Simulation summary

We ran SevenNet-0 (machine-learned potential) on orthorhombic Ir$_{2}$Co$_{3}$Ni$_{3}$ (Pmn2$_{1}$) ((2,2) superlattice) and found that its cell volume per atom is 11.8 A^3/atom.
We ran PET-OMat-S (machine-learned potential) on Co2FeAl (Fm-3m) and found that its cell volume per atom is 11.5 A^3/atom.
When hexagonal Au$_{2}$InSn (P$\bar{6}$m2) ((1,1) superlattice) is calculated with WC, the cell volume per atom is 22.4 A^3/atom.
We ran MACE-MPA-0 (machine-learned potential) on MgTaPtAu (P4mm) (1 + 1 superlattice) and found that its cell volume per atom is 16.9 A^3/atom.